{"formula": "Li2TlCl3", "sg": "Immm", "case": "(010) surface, 5.1 Å film", "xc": "r²SCAN+SOC", "computed Eg (direct) [eV]": 4.652}
{"formula": "(010)-oriented Pd4Cu5 surface", "sg": "Immm, no. 71", "case": "8.0 Å slab", "xc": "hybrid DFT (HSE06)", "computed bandgap [eV]": 0.00}